Computed values

r²SCAN on r²SCAN+rVV10 geometries gives reacted CF3COOH (split into C2F3O2 (on Hf) and H (on O)) on non-crystalline HfO2 carrying 6.7 OH per nm² of surface (coverage 0.84 per nm²) (remark: one small patch, and a learned potential made the glass; other products may be lower) a vacuum level with the adsorbate relative to that of the adsorbate-free surface of 0.06 eV.
r²SCAN on r²SCAN+rVV10 geometries gives reacted Cl2 (split into 2 × Cl (on Si)) on Si(100)-(2×1), with one Cl on each dimer atom (coverage 0.85 per nm²) (remark: other products may be lower) a vacuum level with the adsorbate relative to that of the adsorbate-free surface of -0.06 eV.
r²SCAN on r²SCAN+rVV10 geometries predicts that the adsorbed product of the step O-SiMe3* + SiCl4 → O-SiCl3* + SiMe3Cl (earlier: SiMe3(NMe2) binds at O-H and loses NMe2 as HNMe2) on α-cristobalite SiO2(101) surface with 4.9 single silanol groups per nm² (coverage 0.61 per nm²) (remark: the product may have lower forms) has a vacuum level with the adsorbate relative to that of the adsorbate-free surface of -0.10 eV.
r²SCAN on r²SCAN+rVV10 geometries predicts that intact adsorbed RuCp2 on clean β-Si3N4(0001) surface (coverage 0.67 per nm²) (remark: the surface is metastable, as it has a lower form; partly dissociated, with a bond stretched by over 18%) has a vacuum level with the adsorbate relative to that of the adsorbate-free surface of -1.80 eV.